Compound; Space group; Theory; Remark; ΔEf [eV atom⁻¹]
Sr2BiI (strontium bismuth iodide); #123; r²SCAN; -; -1.48
CaNi3Si2 (calcium nickel silicide); #191; PET-OMat-S (machine-learned potential); -; -0.61
ZnIn2GeAs4; #121; GGA-PBEsol; -; -0.14
PdPt2BiTe; P21/m; DFT-LDA; doubtful: it includes the strain energy of another functional's geometry; -0.04
ordered Cd0.25Hg0.5Zn0.25Te; #160; GGA-PBEsol; -; -0.25
V-Fe compound VFe3; #221; MS-B86bl; doubtful; -0.05
W-Pt-Ni compound WPt2Ni2; #12; r²SCAN; -; -0.21
Zr3PdNi3As4 (zirconium palladium nickel arsenide); #6; PET-OMat-S (machine-learned potential); -; -0.80